Computed values

formula; case; method; remark; log10 of the ratio of the uptake rate on Mo(110) to that on HfO₂ at 150 °C; log10 of the ratio of the uptake rate on Mo(110) to that on HfO₂ at 250 °C; log10 of the ratio of the uptake rate on Mo(110) to that on HfO₂ at 350 °C
clean (110) surface of molybdenum in comparison with amorphous HfO₂ bearing 6.7 OH per square nanometer; "initial uptake of tetrakis(dimethylamido)hafnium after the inhibitor 3-hexyne (100 Pa; a layer with a one-molecule gap in each cell wherever it stays), gas-phase precursor at a pressure of 10 Pa"; transition-state theory on r2SCAN+rVV10 (no better than guessing on published processes); "this method missed its lab check on sticking probabilities; first steps on ideal surfaces, not a film's selectivity; one patch of a glass that a learned potential made; this approach missed its lab check on selectivity; uptake on Mo(110) is rough"; -5.9; -6.7; -7.2